When trigonal GaCuP2Se6 (space group P-31c, #163) (in the AgGaP2Se6 lattice) is calculated with r²SCAN+D3(BJ), the calculated E_gap is 0.35 eV.
We ran HSE06 on tetragonal Pd8Te (space group I4/mmm, #139) (under uniaxial strain of +2.25% in the [110] direction) and found that its calculated E_gap is 0.00 eV.
When tetragonal Bi2ScBa7O2 (space group I4/mmm, #139) is calculated with MACE-MPA-0 (machine-learned potential), the volume per atom is 38.5 A^3/atom.
We ran PBEsol on Au3Bi (space group Pmmn) and found that its formation energy per atom is 0.00 eV per atom.